| formula | case | theory | remark | result |
|---|---|---|---|---|
| perovskite CaTiO3 with 1 N for O and 1 F for O in 8 formula units | lowest arrangement found, stress-free, space group P1 | DD-PBE0 on r²SCAN+rVV10 geometries | not checked against measurements | theoretical E_g 3.6 eV |
| Pca2₁ ZrO2 | (111) orientation, -1% biaxial strain, uniform P reversal, polar ↔ spacer layer exchange | HSE06 on r²SCAN+rVV10 geometries | - | theoretical E_g (at the transition state) 5.9 eV |
| planar-constrained hexagonal h-GaN with 8.33% of the cations replaced by Nd | σ = 0, single SQS configuration, Ga44Nd4N48 | HSE06 on r²SCAN+rVV10 geometries | this method missed its lab check; 4f levels left out | theoretical E_g (counting any defect levels) 2.5 eV |
| wurtzite AlN doped with Sc (25% of all cation sites), with the dopants filling adjacent c-planes in sequence | fully relaxed Al36Sc12N48 supercell | r²SCAN+rVV10 | the same calculation in HSE06 missed its lab check | theoretical E_g (counting any defect levels) 3.4 eV |
| non-polar orthorhombic (Pbcn) HfO2 with Zr on 75% of the cation sites, with the dopants filling adjacent cation planes in turn, normal to the polar phase's b axis | fully relaxed Zr24Hf8O64 supercell | r²SCAN+rVV10 | - | theoretical E_g (counting any defect levels) 5.1 eV |
| cation-codoped polar orthorhombic ZrO2 containing Zn (3.12% of cation sites) and Mo (3.12% of cation sites) | σ = 0, single SQS configuration, Zr30ZnMoO64 | HSE06 hybrid DFT | not checked against measurements | theoretical E_g (counting any defect levels) 3.4 eV |
| anatase TiO2 with 1 Ga for Ti and 1 Sb for Ti in 8 formula units | lowest arrangement found, stress-free, space group P-42m | HSE06 on r²SCAN+rVV10 geometries | not checked against measurements | theoretical E_g 3.8 eV |
| wurtzite-structure GaN with 16.7% of its cation sites occupied by B | (0001) film, equibiaxial strain -3%, one SQS realization, cell contents Ga40B8N48 | HSE06 on r²SCAN+rVV10 geometries | this method missed its lab check | theoretical E_g (counting any defect levels) 3.8 eV |
| cation-codoped polar orthorhombic ZrO2 containing Lu (3.12% of cation sites) and Ta (3.12% of cation sites) | cell relaxed to zero stress, single Zr30LuTaO64 SQS, all units switched together through Pbcm, oxygen penetrating the cation planes | HSE06 on r²SCAN+rVV10 geometries | - | theoretical E_g (at the transition state) 5.3 eV |
| polar orthorhombic HfO2 whose cation sites are 12.5% Gd and 6.25% Ti, with 3.12% of the O sites vacant to compensate | σ = 0, single SQS configuration, Hf26Gd4Ti2O62 | DFT-LDA | not checked against measurements; the polar phase is strongly distorted; 4f levels left out | theoretical E_g (counting any defect levels) 3.0 eV |
| polar orthorhombic (Pca21) HfO2 with Y on 6.25% of the cation sites, Si on 3.12% of the cation sites and compensating vacancies on 1.56% of the O sites | stress-free, one quasi-random Hf29Y2SiO63 cell | r²SCAN+rVV10 | not checked against measurements | theoretical E_g (counting any defect levels) 4.5 eV |
| t-phase Hf0.5Zr0.5O2 (P42/nmc) with 6.25% La (cation-site basis) and 1.56% compensating O vacancies (O-site basis) | coherent with the (111) plane of the polar phase at 0% biaxial strain, in its own most stable orientation, one SQS supercell (Hf15Zr15La2O63) | DFT-LDA | not checked against measurements; the tetragonal cell is distorted, and is tetragonal only on average | theoretical E_g (counting any defect levels) 4.0 eV |
| NaCl-type GaN with 16.7% Mg and 16.7% Hf substitution on the cation sublattice | σ = 0, single SQS configuration, Ga32Mg8Hf8N48 | r²SCAN+rVV10 | the same calculation in HSE06 missed its lab check | theoretical E_g (counting any defect levels) 2.3 eV |
| t-phase Hf0.5Zr0.5O2 (P42/nmc) with 6.25% Er (cation-site basis) and 1.56% compensating O vacancies (O-site basis) | coherent with the (111) plane of the polar phase at -2% biaxial strain, in its own most stable orientation, one SQS supercell (Hf15Zr15Er2O63) | DFT (PBEsol) | not checked against measurements; the tetragonal cell is distorted, and is tetragonal only on average; 4f levels left out | theoretical E_g (counting any defect levels) 4.1 eV |
| wurtzite AlN co-doped with Sr (4.17% of cation sites) and Si (4.17% of cation sites) | σ = 0, single SQS configuration, Al44Sr2Si2N48 | HSE06 hybrid DFT | this method missed its lab check | theoretical E_g (counting any defect levels) 4.7 eV |
| Ti-doped wurtzite ZnO with Ti on 4.17% of cation sites and charge-compensating vacancies on 4.17% of cation sites | σ = 0, single SQS configuration, Zn44Ti2O48 | HSE06 hybrid DFT | this method missed its lab check | theoretical E_g (counting any defect levels) 2.5 eV |